Simulation summary

Task: estimate the DFT-HSE06 result for AlNi5Re (P4/mmm).
Answer: K0 179 GPa

Task: estimate the DFT-r2SCAN result for ScGaAl2P4 (C2/m).
Answer: average volume per atom 17.0 Å³/atom

Q: What does PET-OMat-S (machine-learned potential) give for Ti2W5 (C2/m) (+1.6% axial strain along [010] at fixed cross-section)?
A: The strain energy per atom is 4.344 meV per atom and the σ_uniaxial (tensile > 0) is 5.312 GPa.

Q: What does DFT-HSE06 give for HgCdTeSe (P4/mmm) (remark: doubtful: it includes the strain energy of another functional's geometry)?
A: The E_form is -0.27 eV/atom.

Task: estimate the DFT-PBEsol result for ordered BeGeP1.5Sb0.5 (C2).
Answer: K0 79 GPa

Q: What does DFT-PBEsol give for ordered Rb1.5KLi0.5P (R-3m)?
A: The wavenumber of the lowest-lying optical phonon at the Brillouin zone centre (negative if imaginary) is 38.02 cm-1.

Q: What does PBE0 give for MgCdPbHgSe4 (I-4) (at 1.5 GPa)?
A: The calculated energy gap is 2.29 eV.

Q: What does PET-MAD-S 1.6 (machine-learned potential) give for Al2BiGa3P4 (R3m) (remark: without LO-TO splitting)?
A: The highest optical phonon frequency at Γ is 453 cm-1.

Q: What does DFT-r2SCAN give for Ca2PdIrIn (Pnma)?
A: The average volume per atom is 22.4 Å³/atom.

Q: What does DFT-r2SCAN give for O8Pb2Zr3 (C2/m)?
A: The average volume per atom is 16.0 Å³/atom.

Task: estimate the r2SCAN+rVV10 result for Fe2GeMnSi (Pm) (remark: doubtful: it includes the strain energy of another functional's geometry).
Answer: E_form -0.12 eV/atom

Task: estimate the G0W0+BSE result for In2HfSiO7 (Cm) (+0.8% uniaxial strain along [001]).
Answer: refractive index at 589 nm including excitonic effects 1.920